{"compound": "4H-carborundum", "system": "interstitial H, 4H, q = -1, n_def = 1×10²⁰ cm⁻³, T = 300 K, RTA without phonon-carrier scattering", "method": "r2SCAN + T-matrix and Boltzmann transport", "remark": "this method missed its lab check on dopants that give free carriers; the defect's scattering is probably a little low", "phonon frequency (below which 50% of the heat is carried) [THz]": 3.7, "phonon mean free path (below which 50% of the heat is carried) [nm]": 990}